| Compound | Space group | Functional | Energy of mixing from RbSc5Te8 and RbSc5Se8 in the C2/m structure [meV/atom] |
|---|---|---|---|
| RbSc5Te7Se | Cm | PBEsol | -2.932 |